Simulation summary

fluorinated rutile SnO2(110), with 4.7 terminal F and 4.7 bridging F per nm², Mo atom (in Cl2MoO2; bonded to 2 O and 2 Cl, and to 2 F of the surface) of reacted MoO2Cl2 (turned into Cl2FMoO2 (with F from the slab, on F and Sn)), coverage 0.78 per nm² | HSE06 ΔSCF on r²SCAN+rVV10 geometries (remark: not checked against measurements; other products may be lower; less sure for a transition metal in a compound) | Mo 3d5/2 binding energy shift with respect to Mo bound to 2 O and 2 Cl atoms in gaseous MoO₂Cl₂ -0.06 eV
uncovered (110) face of molybdenum, surface Mo atom (bonded to 10 Mo, and to 2 C of the adsorbate; 0.1 Å above the adsorbate-free surface's top heavy atom; one of 2 alike) beside intact adsorbed Pt(MeCp)Me3, at a coverage of 0.89/nm² | r²SCAN ΔSCF on r²SCAN+rVV10 geometries (remark: its lab check passed, but had no case like this; partly dissociated, with a bond stretched by over 18%) | Mo 3d5/2 BE shift from the substrate signal -0.15 eV | Mo 3d5/2 initial-state shift vs. the substrate line -0.05 eV | screening component of the substrate-referenced molybdenum 3d5/2 binding-energy shift -0.10 eV
ZnO(101̄0) (wurtzite, clean surface), Mo atom (in ClMoO2; bonded to 2 O and Cl, and to 2 O of the surface) of reacted MoO2Cl2 (split into ClMoO2 (on O and Zn) and Cl (on Zn)), at a coverage of 0.75/nm² | PBEsol ΔSCF on r²SCAN+rVV10 geometries (remark: not checked against measurements; other products may be lower; less sure, as electrons probably drifted into a level that the hole pulls down; less sure for a transition metal in a compound) | Mo 3d5/2 binding energy shift with respect to Mo bound to 2 O and 2 Cl atoms in gaseous MoO₂Cl₂ -2.46 eV
C-type (bixbyite) In₂O₃(111) without adsorbates, Mo atom (in F5Mo; bonded to 5 F, and to O of the surface) of reacted MoF6 (split into F5MoO (with O from the slab, on In) and F (on In)), at a coverage of 0.56/nm² | PBEsol ΔSCF on r²SCAN+rVV10 geometries (remark: not checked against measurements; other products may be lower; less sure, as electrons probably drifted into a level that the hole pulls down; less sure for a transition metal in a compound) | XPS chemical shift of Mo 3d5/2 vs. Mo bonded to 6 F in MoF₆(g) -4.46 eV
hydroxylated bixbyite Y₂O₃(111) surface with 3.1 bridging OH groups per nm², Mo atom (in ClMoO2; bonded to 2 O and Cl, and to 2 O of the surface) of reacted MoO2Cl2 (split into ClMoO2 (on O and Y) and Cl (on Y)), at a coverage of 0.52/nm² | r²SCAN ΔSCF on r²SCAN+rVV10 geometries (remark: not checked against measurements; other products may be lower; less sure, as electrons probably drifted into a level that the hole pulls down; less sure for a transition metal in a compound) | Mo 3d5/2 binding energy shift with respect to Mo bound to 2 O and 2 Cl atoms in gaseous MoO₂Cl₂ -3.58 eV | final-state term of ΔE_B(Mo 3d5/2) relative to Mo coordinated to 2 O and 2 Cl in gaseous MoO₂Cl₂ -1.70 eV
adsorbate-free hexagonal La₂O₃(0001), Mo atom (bonded to 6 F, and to O of the surface) of intact adsorbed MoF6, at a coverage of 0.83/nm² | r²SCAN ΔSCF on r²SCAN+rVV10 geometries (remark: not checked against measurements; partly dissociated, with a bond stretched by over 18%; at best metastable, as a reacted form is lower; a bond of the surface opens; a little less sure, as it converged slowly; less sure for a transition metal in a compound) | XPS chemical shift of Mo 3d5/2 vs. Mo bonded to 6 F in MoF₆(g) -5.35 eV | final-state component ΔE_final of the Mo 3d5/2 shift from Mo bonded to 6 F in MoF₆ gas -2.59 eV
α-cristobalite SiO₂(101) surface with 4.9 single silanol groups per nm², Mo atom (in a molecule with no bond to the surface; bonded to 12 C) of intact adsorbed Mo(C6H6)2, at a coverage of 0.61/nm² | r²SCAN ΔSCF on r²SCAN+rVV10 geometries (remark: not checked against measurements; less sure for a transition metal in a compound) | XPS chemical shift of Mo 3d5/2 vs. Mo bonded to 12 C in Mo(C₆H₆)₂(g) 0.18 eV | initial-state contribution to the Mo 3d5/2 core-level shift relative to Mo bonded to 12 C in gas-phase Mo(C₆H₆)₂ 0.80 eV | final-state component ΔE_final of the Mo 3d5/2 shift from Mo bonded to 12 C in Mo(C₆H₆)₂ gas -0.62 eV
clean anatase TiO₂(101), Mo atom (bonded to 6 C) of intact adsorbed Mo(CO)6, at a coverage of 0.86/nm² | r²SCAN ΔSCF on r²SCAN+rVV10 geometries (remark: not checked against measurements; less sure for a transition metal in a compound) | Mo 3d5/2 BE shift from Mo bonded to 6 C in gaseous hexacarbonylmolybdenum -0.23 eV | initial-state part of the Mo 3d5/2 shift (relative to Mo bonded to 6 C in gaseous hexacarbonylmolybdenum) 0.74 eV | final-state (screening) part of the Mo 3d5/2 shift (relative to Mo bonded to 6 C in gaseous hexacarbonylmolybdenum) -0.97 eV
W(110), with half a layer of O in threefold hollows (2×1), Mo atom (in F5Mo; bonded to 5 F, and to O of the surface) of reacted MoF6 (split into F5Mo (on O and W) and F (on W)), coverage 0.88 per nm² | r²SCAN ΔSCF on r²SCAN+rVV10 geometries (remark: not checked against measurements; other products may be lower; less sure for a transition metal in a compound) | work-function-corrected Mo 3d5/2 binding energy shift vs. Mo with 6 bonded F neighbours in MoF₆ vapour (Φ of the adsorbate-free surface added) -8.10 eV | molybdenum 3d5/2 chemical shift (initial-state part, relative to molybdenum bonded to 6 F in MoF₆ vapour, after adding the work function of the surface without adsorbates) -3.18 eV | final-state (FS) term of the Mo 3d5/2 CLS (ref. Mo bound to 6 F in MoF₆ gas, adsorbate-free surface WF added) -4.92 eV